Calculated properties

crystal	method	calculated band gap [eV]	experimental value
rock-salt EuSe	HSE06+D3	0.59	optical gap = 1.8 eV (cubic, 4f-5d transition, optical spectroscopy)